| formula | case | theory | remark | result |
|---|---|---|---|---|
| amorphous-phase InGaZnO4 | Zn atom (bonded to 3 O and 1 H; to 4 O without the defect; 1.77 Å from the defect) at an O vacancy holding one H (charge +1; as H on metal; the missing O was bonded to 2 Ga and 1 Zn; nearest metals Ga at 1.8 Å, Zn at 2.0 Å, Ga at 2.8 Å, In at 2.9 Å and In at 3.4 Å) | HSE06 on r2SCAN geometries | such values missed their lab check; a learned potential made the glass; includes a lasting rearrangement of the glass | C_Q (e²qQ/h) of ⁶⁷Zn -30.9 MHz |
| a-In–Ga–Zn–O with cation ratio In:Ga:Zn = 2:1:2 | Zn atom (bonded to 4 O; 3.62 Å from the defect) at an O vacancy holding one H (charge -1; as H on metal; the missing O was bonded to 2 In and 2 Zn; nearest metals Zn at 2.0 Å, In at 2.1 Å, In at 2.3 Å, Zn at 2.4 Å and Ga at 2.7 Å) | LAK on r2SCAN geometries | such values missed their lab check; a learned potential made the glass; it may ionize in a larger cell; metals trap two of the electrons, and in HSE06 such forms are almost never as stable as charge +1; the sign means little, as η is near 1 | C_Q (e²qQ/h) of ⁶⁷Zn 29.3 MHz |
| amorphous Ga-Zn oxide (Ga:Zn = 1:5) | Zn atom (bonded to 4 O at 1.90 to 2.01 Å) (the higher in coupling of 2 such), defect-free, quenched sample 2 | DFT-r2SCAN | such values missed their lab check; a learned potential made the glass | C_Q (e²qQ/h) of ⁶⁷Zn -12.5 MHz; asymmetry parameter of the nuclear quadrupole interaction 0.33 |
| amorphous InZnO_x (In/Zn = 1/3) | Zn atom (bonded to 4 O; 2.59 Å from the defect) at interstitial H (charge -1; as a hydroxyl; nearest metals In at 2.3 Å, Zn at 2.4 Å, Zn at 2.6 Å, In at 2.7 Å and Zn at 2.7 Å) | HSE06 on r2SCAN geometries | such values missed their lab check; a learned potential made the glass; it may ionize in a larger cell; metals trap two of the electrons, and in HSE06 such forms are almost never as stable as charge +1; the sign means little, as η is near 1 | C_Q (e²qQ/h) of ⁶⁷Zn -21.6 MHz |
| a-In–Ga–Zn–O with cation ratio In:Ga:Zn = 3:1:2 | Zn atom (bonded to 4 O at 1.93 to 2.11 Å), sample 7, generated by quenching, no defect introduced | LAK on r2SCAN geometries | such values missed their lab check; a learned potential made the glass | C_Q (e²qQ/h) of ⁶⁷Zn -20.7 MHz |
| a-In–Ga–Zn–O with cation ratio In:Ga:Zn = 1:1:4 | Zn atom (bonded to 3 O; to 4 O without the defect; 2.42 Å from the defect) at interstitial H (charge -1; as a hydroxyl; nearest metals Zn at 2.4 Å, Zn at 2.6 Å, Zn at 2.6 Å, Ga at 2.7 Å and In at 2.7 Å) | LAK on r2SCAN geometries | such values missed their lab check; a learned potential made the glass; the structure isn't a minimum in HSE06; it may ionize in a larger cell; metals trap two of the electrons, and in HSE06 such forms are almost never as stable as charge +1 | C_Q (e²qQ/h) of ⁶⁷Zn 28.5 MHz |
| amorphous InZnO_x (In/Zn = 1/5) | Zn atom (bonded to 4 O; 3.45 Å from the defect) at interstitial H (charge -1; as H on metal; nearest metals Zn at 1.6 Å, Zn at 1.7 Å, Zn at 2.4 Å, Zn at 2.6 Å and Zn at 3.1 Å) | DFT-r2SCAN | such values missed their lab check; a learned potential made the glass; usually not the lowest form at this charge | C_Q (e²qQ/h) of ⁶⁷Zn -9.7 MHz; asymmetry parameter of the nuclear quadrupole interaction 0.81 |
| a-In–Ga–Zn–O with cation ratio In:Ga:Zn = 1:1:2 | Zn atom (bonded to 4 O; to 5 O without the defect; 3.25 Å from the defect) at interstitial H (charge -1; as H on metal; nearest metals Ga at 1.7 Å, In at 1.9 Å, Zn at 2.7 Å, In at 3.1 Å and Zn at 3.2 Å) | HSE06 on r2SCAN geometries | such values missed their lab check; a learned potential made the glass; usually not the lowest form at this charge | C_Q (e²qQ/h) of ⁶⁷Zn -22.9 MHz |
| a-In–Ga–Zn–O with cation ratio In:Ga:Zn = 3:1:1 | Zn atom (bonded to 4 O; 3.49 Å from the defect) at an O vacancy (charge +2; the missing O was bonded to 1 In and 3 Zn; nearest metals Zn at 2.2 Å, Zn at 2.6 Å, In at 2.7 Å, Zn at 2.7 Å and Zn at 3.3 Å) | DFT-r2SCAN | such values missed their lab check; a learned potential made the glass | C_Q (e²qQ/h) of ⁶⁷Zn 38.0 MHz; asymmetry parameter of the nuclear quadrupole interaction 0.37 |